hydrogen-covered germanium (001) 2×1 surface, reaction Ga(CH3)3(g) + H* → Ga(CH3)2* + CH4(g) (exchange with a surface group; the two bonds swap partners) at a surface Sn atom next to Ge, 2.56 nm² slab cell by ωB97M-V//r2SCAN+rVV10 with a CCSD(T) cluster correction (remark: not checked against measurements) → adsorption energy of the reactant before it reacts (negative values mean binding) -0.60 eV, energy of reaction between isolated reactants and isolated products -1.27 eV, energy change from separated reactants to products still adsorbed on the surface -1.42 eV, E_des (product) 0.15 eV
2×1-reconstructed Si0.5Ge0.5(100) surface, one Cl per dimer atom, etch step (*Si)2(*SiCl)GeCl + Cl(g) → (*Si)(*SiCl)GeCl2 + *Si• (Cl• breaking the Ge-Si back bond, from the Ge side), site with one Ge atom initially bonded to one Cl (2.16 Å) and three Si (2.40, 2.41, 2.46 Å), 1.22 nm² surface cell by r2SCAN+rVV10 (remark: not checked against measurements; one random arrangement of the alloy; without the halogen atom's spin-orbit coupling) → ΔE_ads before reaction (negative if bound) -0.31 eV
(0001) surface of GaN with an F : top-Ga ratio of 3 : 4, ligand transfer F* + Hhfac → hfac* + HF, which hands hfac to a top Ga atom (originally bonded to 3 N and 3 F), lateral cell area of 1.40 nm² by ωB97M-V//r2SCAN+rVV10 (remark: not checked against measurements; other bonds change too; the polar slab has an unscreened field) → ΔE_ads before reaction (negative if bound) -2.04 eV, E_rxn, isolated reactants to isolated products -1.33 eV, reaction energy with products still adsorbed, relative to the separated reactants -2.67 eV, reaction energy of the product desorption step 1.34 eV
Si(100)-2×1 fully terminated by H–Si–Si–H dimers, reaction Si-H* + Al(acac)3 → Si-Al(acac)2* + Hacac (ligand exchange on a hydrogen-ended surface), periodic cell with a 1.18 nm² cross section by RPBE//r2SCAN+rVV10 (remark: not checked against measurements) → ΔE_ads of the pre-reaction complex (negative when bound) 0.63 eV, E(separated products) − E(separated reactants) 1.82 eV, relative energy of the adsorbed product state before desorption (separated reactants = 0) 3.18 eV
α-cristobalite SiO2(101) slab with a surface concentration of 4.9 F atoms per nm², ligand transfer F* + Ga(NMe2)3 → NMe2* + GaF(NMe2)2, which hands NMe2 to a top Si atom (originally bonded to 3 O and 1 F), lateral cell area of 1.63 nm² by RPBE//r2SCAN+rVV10 (remark: not checked against measurements) → ΔE_ads before reaction (negative if bound) 0.93 eV, E_rxn, isolated reactants to isolated products 0.09 eV, reaction energy with products still adsorbed, relative to the separated reactants 0.43 eV, reaction energy of the product desorption step -0.35 eV
HfF4(100) with one added HfF4 unit, ligand transfer F* + Sn(acac)2 → acac* + SnF(acac), which hands acac to the added Hf atom (originally bonded to 6 F), 1.52 nm² cell by HSE06-D3(BJ)//r2SCAN+rVV10 (remark: not checked against measurements) → ΔE_ads before reaction (negative if bound) -1.64 eV, E_rxn, isolated reactants to isolated products -1.14 eV, reaction energy with products still adsorbed, relative to the separated reactants -2.54 eV, reaction energy of the product desorption step 1.40 eV, energy change of reaction at infinite separation of reactants and products, using the lowest-energy form of the surface found -1.35 eV
otherwise clean GaAs(111)A-2×2, reaction AsH3(g) + Cl* → AsH2* + HCl(g) (exchange with a surface group; the molecule's H atom bonds to the surface group's Cl atom, and the rest of the molecule stays on the surface) at a surface Ga atom, H on an adjacent As, 1.66 nm² surface cell by r2SCAN+rVV10 (remark: not checked against measurements) → adsorption energy of the reactant before it reacts (negative values mean binding) -0.57 eV, energy of reaction between isolated reactants and isolated products 0.98 eV, energy change from separated reactants to products still adsorbed on the surface 0.52 eV, E_des (product) 0.46 eV
H-terminated diamond(001)-(2×1), reaction Cl(g) + H* → HCl(g) (abstraction by a radical) at a surface C atom, 1.01 nm² slab cell by HSE06-D3(BJ)//r2SCAN+rVV10 (remark: not checked against measurements) → adsorption energy of the reactant before it reacts (negative values mean binding) -0.58 eV, energy of reaction between isolated reactants and isolated products 0.08 eV
hydroxylated wz-ZnO(0001) with 5.6 bridging OH per nm², reaction O-Sn(iPr)(NMe2)2* + H2O → O-Sn(iPr)(NMe2)(OH)* + HNMe2 (co-reactant's ligand exchange; following O-H* + Sn(iPr)(NMe2)3 → O-Sn(iPr)(NMe2)2* + HNMe2; the grafted Sn is bonded to one O and one OH of the surface), 1.08 nm² slab cell by RPBE//r2SCAN+rVV10 (remark: not checked against measurements; the polar slab has an unscreened field) → adsorption energy of the reactant before it reacts (negative values mean binding) -0.54 eV, energy of reaction between isolated reactants and isolated products -0.95 eV, E(separated products, best site found) − E(separated reactants) -1.99 eV, energy change from separated reactants to products still adsorbed on the surface -0.81 eV, E_des (product) -0.14 eV
3C-SiC(001)-2x1, H-covered except at the site, reaction SiCl2(g) + CH3* → CH2(SiHCl2)* (insertion in a surface bond) at a surface Si atom, H on an adjacent Si, 1.52 nm² surface cell by r2SCAN+rVV10 (remark: not checked against measurements) → adsorption energy of the reactant before it reacts (negative values mean binding) -0.44 eV, reaction energy from separated reactants to product -1.93 eV
F/NH-terminated β-Si3N4(0001) (6.0 F/nm², 6.0 NH/nm²), etch step (*N)2SiF2 + FNO(g) → (*N)SiF3 + *N(NO) (FNO breaking the Si-N back bond; once the site has reacted with 1 HF; the site also has a dative bond to *NH2), periodic slab with a lateral area of 1.50 nm² by r2SCAN+rVV10 (remark: not checked against measurements) → ΔE_ads prior to reaction (< 0 when bound) -0.34 eV, product energy relative to the separated reactants 0.09 eV
fluorinated β-Ga2O3(010) with 11.6 F/nm², ligand transfer F* + B(CH3)3 → CH3* + BF(CH3)2, which hands CH3 to a top Ga atom (originally bonded to 3 F and 2 O), lateral cell area of 1.37 nm² by rev-vdW-DF2//r2SCAN+rVV10 (remark: not checked against measurements; the surface is metastable, as it has a lower form) → ΔE_ads before reaction (negative if bound) -0.40 eV, E_rxn, isolated reactants to isolated products -0.65 eV, reaction energy with products still adsorbed, relative to the separated reactants -1.49 eV, reaction energy of the product desorption step 0.83 eV
hydroxylated m-HfO2(-111) with 2.3 terminal and 2.3 bridging OH per nm², reaction O-H* + SnCl4 → O-SnCl3* + HCl (first ligand exchange), periodic cell with a 1.31 nm² cross section by r2SCAN+rVV10 (remark: not checked against measurements) → ΔE_ads of the pre-reaction complex (negative when bound) -2.17 eV, E(separated products) − E(separated reactants) -0.88 eV, reaction energy at the best site found, after byproduct desorption and relative to the separated reactants -0.97 eV, relative energy of the adsorbed product state before desorption (separated reactants = 0) -1.58 eV, energy cost of releasing the product molecule from the surface into the gas phase 0.69 eV
β-ZrF4(100), ligand transfer F* + SiCl4 → Cl* + SiFCl3, which hands Cl to a top Zr atom (originally bonded to 6 F; already with 1 Cl in place of as many F), 1.54 nm² cell by rev-vdW-DF2//r2SCAN+rVV10 (remark: not checked against measurements) → ΔE_ads before reaction (negative if bound) -0.35 eV, E_rxn, isolated reactants to isolated products 0.09 eV, reaction energy with products still adsorbed, relative to the separated reactants -0.19 eV, reaction energy of the product desorption step 0.28 eV
bare rutile GeO2(110), etch step *GeF + HF(g) → *GeF-F + H (on 1 O) (HF splitting its H-F bond; once the site has reacted with 1 HF), 1.07 nm² cell by rev-vdW-DF2//r2SCAN+rVV10 (remark: not checked against measurements; sensitive to the slab's thickness) → ΔE_ads prior to reaction (< 0 when bound) -0.77 eV
hydroxylated α-Al2O3(0001), with 15.3 bridging OH per nm², reaction O-H* + Mn(iPr-amd)2 → O-Mn(iPr-amd)* + HiPr-amd (first ligand exchange; iPr-amd = N,N'-diisopropylacetamidinato), 1.37 nm² cell by HSE06-D3(BJ)//r2SCAN+rVV10 (remark: not checked against measurements; a bond of the adsorbed molecule has already changed) → adsorption energy of the reactant before it reacts (negative values mean binding) -1.63 eV
slab of Ge(110) whose top-layer atoms are each capped with one H, etch step (*Ge)(*GeH)2Ge(OH) + H2O(g) → (*GeH)2Ge(OH)2 + *GeH (H2O breaking the Ge-Ge back bond), periodic slab with a lateral area of 1.36 nm² by RPBE//r2SCAN+rVV10 (remark: not checked against measurements) → ΔE_ads prior to reaction (< 0 when bound) -0.11 eV, product energy relative to the separated reactants 0.54 eV
adsorbate-free GaP(110), etch step CHF3(g) → CHF2 (on 1 P) + F (on 1 Ga) (CHF3 breaking its C-F bond), lateral cell area of 1.25 nm² by RPBE//r2SCAN+rVV10 (remark: not checked against measurements) → ΔE_ads before reaction (negative if bound) 0.12 eV, reaction energy relative to the separated reactants -0.31 eV
amorphous Si2N2O with 1.7 NH2, 3.4 OH and 3.4 NH per nm², etch step (*N)(*O)2SiF + H2O(g) → (*N)(*O)SiF(OH) + *OH (H2O breaking the Si-O back bond), at the Si that starts bonded to F at 1.59, O at 1.62, O at 1.62 and N at 1.70 Å, whose 1.62 Å bond breaks, 1.18 nm² cell by RPBE//r2SCAN+rVV10 (remark: not checked against measurements; one patch of a glass that a learned potential made; one site of one small amorphous model; the surface is metastable, as it has a lower form) → ΔE_ads prior to reaction (< 0 when bound) -0.44 eV
(01-12) surface of GaF3 with one extra GaF3 unit, ligand transfer F* + SiCl2(CH3)2 → Cl* + SiFCl(CH3)2, which hands Cl to the added Ga atom (originally bonded to 6 F), lateral cell area of 2.01 nm² by rev-vdW-DF2//r2SCAN+rVV10 (remark: not checked against measurements) → ΔE_ads before reaction (negative if bound) -0.85 eV, reaction energy with products still adsorbed, relative to the separated reactants -0.24 eV, energy change of reaction at infinite separation of reactants and products, using the lowest-energy form of the surface found -0.76 eV
bare anatase TiO2(001), etch step CF3I(g) → CF3 (on 1 O and 1 Ti) + I (on 1 Ti), with the surface's Ti-O parted (CF3I breaking its C-I bond), lateral cell area of 1.28 nm² by rev-vdW-DF2//r2SCAN+rVV10 (remark: not checked against measurements; the surface is metastable, as it has a lower form) → ΔE_ads before reaction (negative if bound) -0.76 eV, reaction energy relative to the separated reactants -2.22 eV
(010) YF3 surface, ligand transfer F* + HCl → Cl* + HF, which hands Cl to a top Y atom (originally bonded to 8 F), lateral cell area of 1.66 nm² by ωB97M-V//r2SCAN+rVV10 (remark: not checked against measurements) → ΔE_ads before reaction (negative if bound) -0.44 eV, E_rxn, isolated reactants to isolated products 0.08 eV, reaction energy with products still adsorbed, relative to the separated reactants -0.33 eV, reaction energy of the product desorption step 0.41 eV
bare GaAs(110) surface, reaction AsH3(g) → AsH2* + H* (dissociative adsorption; AsH2 goes to the Ga atom and H to the Sb atom) at two bonded surface atoms (bare Ga and bare Sb), 1.35 nm² slab cell by RPBE//r2SCAN+rVV10 (remark: not checked against measurements) → adsorption energy of the reactant before it reacts (negative values mean binding) -0.03 eV, reaction energy from separated reactants to product 0.50 eV, energy change from the separated reactants to the product, at the best site located 0.07 eV
adsorbate-free InAs(110), etch step HF(g) → F (on 1 In) + H (on 1 As) (HF splitting its H-F bond, starting over In and As), periodic slab with a lateral area of 1.57 nm² by RPBE//r2SCAN+rVV10 (remark: not checked against measurements) → ΔE_ads prior to reaction (< 0 when bound) -0.24 eV, product energy relative to the separated reactants -0.11 eV, E_product,min − E_reactants for the same dissociation, product bonding not necessarily as written -0.27 eV